First-principles data

Task: estimate the MACE-MPA-0 (machine-learned potential) result for BaSrCeSnO6 (Pmmm) (remark: doubtful: the cell and its end members may not have kept one structure).
Answer: mixing enthalpy with respect to P4/mmm Ba2CeSnO6 and P4/mmm Sr2CeSnO6 -0.548 meV per atom